{"compound": "YRhAl4Ge2", "space_group": "R-3m, no. 166", "method": "PET-OMAD-S (machine-learned potential)", "shear modulus (Hill average) [GPa]": 49.54, "Young's modulus (Hill average) [GPa]": 125.3, "elastic constant C11 [GPa]": 156.1, "elastic constant C12 [GPa]": 62.21, "elastic constant C13 [GPa]": 53.54, "elastic constant C33 [GPa]": 149.8}